Calculations on LuCo2Ge2 (I4/mmm) with r²SCAN+SOC yield a density of states within about 0.4 eV of the Fermi level of 0.548 states/eV per atom.

With DFT (PBEsol), we obtain for Au4Bi4O4SeS3 (Imm2) a volume of 18.2 Å³/atom.

With PBEsol+D3(BJ), we obtain for the (100) MgZn3O4 surface (I4/mmm) (film 4.3 angstroms in thickness) an ionization potential of 4.77 eV.

Calculations on a cobalt dopant on a platinum site (Co_Pt) in Ba6PtAs2 (P-1) (on 1 of 4 sublattice sites) with r2SCAN meta-GGA yield a density of states within about 0.4 eV of the Fermi level of 0.647 states/eV per atom.

With r2SCAN meta-GGA, we obtain for the (110) Tl2TiCl2Br4 surface (C2/m) (film 11.5 angstroms in thickness) a surface energy of 0.07 J/m2.

With HISS, we obtain for a 2D form of Zr3S5Te (P31m) (layer count 1) an ionization potential of 6.84 eV.

Calculations on BaLaAl2Ge2 (P-3m1) with r2SCAN meta-GGA yield a lattice constant a of 4.292 Å and a lattice constant c of 9.771 Å.

With BLYP, we obtain for Sc6Co3AsP2 (C2) a calculated band gap of 0.00 eV.

With DFT (PBEsol), we obtain for the neutral scandium vacancy (V_Sc) (site 2 of 3) in Sc3InGaN5 (R3m) (vs. pure elements, 40 atoms/cell) a formation energy of 9.75 eV.

With HSE06 hybrid DFT, we obtain for the neutral vanadium vacancy (Vac_V) (site 2 of 2) in V5RuSi2 (P-4m2) (vs. pure elements, 32 atoms/cell) (remark: doubtful: it includes the strain energy of another functional's geometry) a formation energy of 3.49 eV.

With r2SCAN meta-GGA, we obtain for the (010) surface of CaLaAgTe3 (P21/m) (4.3 Å film) an ionization potential of 5.70 eV.

Calculations on ZrO2 (P42/nmc) with r2SCAN meta-GGA yield a calculated widest gap near the Fermi level of 4.595 eV and a calculated gap between filled and empty levels of 4.595 eV. Experiment gives it a band gap of 5.8 eV (tetragonal).